First-principles data

adsorbate-free Cu(111), surface Cu atom (bonded to 9 Cu, and to Si of the adsorbate; level with the adsorbate-free surface's top heavy atom) beside reacted SiH2Br2 (split into BrH2Si (on Cu) and Br (on Cu)), adsorption density 1.14 nm⁻² by r²SCAN on r²SCAN+rVV10 geometries (remark: other products may be lower) → initial-state Bader charge of Cu (no core hole) -0.10 e, Bader atomic charge q(Cu) in the core-hole final state, hole charge counted 0.42 e